Simulation summary

| crystal | space group | functional | plasma frequency [eV] | Fermi-surface rms average of v_F [×10⁵ m/s] | electrical resistivity times electron MFP [×10⁻¹⁶ Ω m²] | minimum plasma energy ħω_p [eV] | highest plasma frequency ω_p in any direction [eV] | ρ × λ (best axis) [×10⁻¹⁶ Ω m²] |
|---|---|---|---|---|---|---|---|---|
| SrCa8Pd6 | R-3 | r2SCAN | 2.89 | 4.54 | 27.7 | 2.73 | 3.18 | 23.4 |
| orthorhombic Ba₃Pd₂As₃ | Cmcm, orthorhombic | r2SCAN+rVV10 | 1.96 | 3.91 | 53.5 | 0.47 | 3.01 | 24.0 |